Computed values

We ran DD-PBE0 on HSE06 geometries on C on O's site next to Y on Zr's site in HfZrO4 [Pc] (polar orthorhombic phase, Hf and Zr in alternate (001) planes, charge +2, spin 1/2, on the O site with 2 Hf and 2 Zr at a mean 2.19 Å, about C1 symmetry, nucleus: O with 1 C at 1.39 Å, 2 Zr at 2.19 to 2.36 Å and 1 Hf at 2.27 Å, 1.39 Å from the atom with the most spin) and found that its isotropic part of the ¹⁷O hyperfine tensor is -9.01 MHz, its uniaxial hyperfine constant b of the oxygen-17 nucleus (A∥ = a + 2b) is -13.8 MHz, its eQV_zz/h at the ¹⁷O nucleus is -6.73 MHz and its site spin magnetisation (Voronoi-cell integration) is 0.084 electrons.

When Fe on Ga's site next to N on O's site in beta-Ga2O3 [C2/m] (charge +1, spin 5/2, on the Ga site with 6 O at a mean 2.00 Å and the O site with 3 Ga at a mean 1.87 Å, about Cs symmetry, nucleus: O with 3 Ga at 1.82 to 2.06 Å and 1 Fe at 2.13 Å, 2.13 Å from the atom with the most spin, mean of 2 alike) is calculated with HSE06, the isotropic part of the ¹⁷O hyperfine tensor is -9.48 MHz, the uniaxial hyperfine constant b of the oxygen-17 nucleus (A∥ = a + 2b) is -2.67 MHz, the eQV_zz/h at the ¹⁷O nucleus is -2.88 MHz, the quadrupole asymmetry parameter is 0.60, the site spin magnetisation (Voronoi-cell integration) is 0.069 electrons and the site-projected net spin of s character (PAW sphere) is 0.006 electrons.

When a Sc–Ta defect pair (Sc_Hf–Ta_Hf) in ferroelectric orthorhombic HfO2 (charge -1, spin 1/2, about C1 symmetry, nucleus: O with 1 Ta at 2.04 Å and 2 Hf at 2.11 to 2.14 Å, 2.04 Å from the atom with the most spin) is calculated with DD-PBE0 on HSE06 geometries (remark: the electron may be partly the host's own), the isotropic part of the ¹⁷O hyperfine tensor is 3.59 MHz, the uniaxial hyperfine constant b of the oxygen-17 nucleus (A∥ = a + 2b) is -4.33 MHz, the eQV_zz/h at the ¹⁷O nucleus is 2.63 MHz and the site spin magnetisation (Voronoi-cell integration) is 0.045 electrons.

We ran DD-PBE0 on HSE06 geometries on a vacancy of O next to interstitial H in ZrSiO4 [I41/amd] (charge -2, spin 1/2, about C1 symmetry, nucleus: O with 1 Si at 1.62 Å and 2 Zr at 2.19 to 2.21 Å, 3.71 Å from the atom with the most spin) and found that its isotropic part of the ¹⁷O hyperfine tensor is -6.59 MHz, its uniaxial hyperfine constant b of the oxygen-17 nucleus (A∥ = a + 2b) is -2.19 MHz, its eQV_zz/h at the ¹⁷O nucleus is -2.79 MHz and its site spin magnetisation (Voronoi-cell integration) is 0.037 electrons.

When Au replacing Al (Au_Al) in α-Al2O3 (charge +1, spin 1/2, about C1 symmetry, nucleus: O with 3 Al at 1.91 to 2.08 Å and 1 Au at 2.01 Å, 2.01 Å from the atom with the most spin) is calculated with PBEsol on HSE06 geometries, the isotropic part of the ¹⁷O hyperfine tensor is -15.4 MHz, the uniaxial hyperfine constant b of the oxygen-17 nucleus (A∥ = a + 2b) is -6.31 MHz, the eQV_zz/h at the ¹⁷O nucleus is -6.50 MHz and the site spin magnetisation (Voronoi-cell integration) is 0.034 electrons.

We ran r2SCAN on HSE06 geometries on a La–Ti defect pair (La_Zr–Ti_Zr) in monoclinic ZrO2 (charge -2, spin 1/2, about C1 symmetry, nucleus: O with 1 Ti at 2.02 Å and 2 Zr at 2.02 to 2.14 Å, 2.02 Å from the atom with the most spin) (remark: in a test radical the isotropic part was over 25% off the all-electron value) and found that its isotropic part of the ¹⁷O hyperfine tensor is 1.59 MHz and its uniaxial hyperfine constant b of the oxygen-17 nucleus (A∥ = a + 2b) is -1.65 MHz.

We ran PBEsol on HSE06 geometries on Ga on Si's site next to Ge on Si's site in α-quartz SiO2 [P3221] (charge 0, spin 1/2, about C1 symmetry, nucleus: O with 1 Si at 1.60 Å and 1 Ga at 1.78 Å, 2.75 Å from the atom with the most spin) (remark: HSE06, which gave the structure, may spread the hole too far) and found that its isotropic part of the ¹⁷O hyperfine tensor is -7.34 MHz, its uniaxial hyperfine constant b of the oxygen-17 nucleus (A∥ = a + 2b) is -21.6 MHz, its eQV_zz/h at the ¹⁷O nucleus is -3.60 MHz and its site spin magnetisation (Voronoi-cell integration) is 0.139 electrons.

We ran r2SCAN on HSE06 geometries on Al on La's site next to Y on La's site in hexagonal La2O3 [P-3m1] (charge +1, spin 1/2, about C1 symmetry, nucleus: O with 1 O at 2.47 Å, 1 Y at 2.47 Å and 4 La at 2.58 to 3.17 Å, with the most spin) (remark: a lower, rearranged state exists; in a test radical the isotropic part was over 25% off the all-electron value) and found that its isotropic part of the ¹⁷O hyperfine tensor is -83.8 MHz and its uniaxial hyperfine constant b of the oxygen-17 nucleus (A∥ = a + 2b) is -106 MHz.

When Na on Mg's site next to a vacancy of Mg in MgO [Fm-3m] (charge +1, spin 2, about C2v symmetry, nucleus: O with 6 Mg at 2.07 to 2.14 Å, 5.01 Å from the atom with the most spin, mean of 4 alike) is calculated with DD-PBE0 on HSE06 geometries, the isotropic part of the ¹⁷O hyperfine tensor is -0.65 MHz, the uniaxial hyperfine constant b of the oxygen-17 nucleus (A∥ = a + 2b) is -1.20 MHz, the eQV_zz/h at the ¹⁷O nucleus is -0.69 MHz and the site spin magnetisation (Voronoi-cell integration) is 0.025 electrons.

We ran DD-PBE0 on HSE06 geometries on a Ti–vacancy defect pair (Ti_Hf–V_Si) in HfSiO4 [I4_1/amd] (charge -3, spin 1/2, about Cs symmetry, nucleus: O with 2 Hf at 1.92 to 1.97 Å, 2.6 Å from the atom with the most spin) and found that its isotropic part of the ¹⁷O hyperfine tensor is -8.17 MHz, its uniaxial hyperfine constant b of the oxygen-17 nucleus (A∥ = a + 2b) is -3.19 MHz, its eQV_zz/h at the ¹⁷O nucleus is 2.06 MHz and its site spin magnetisation (Voronoi-cell integration) is 0.015 electrons.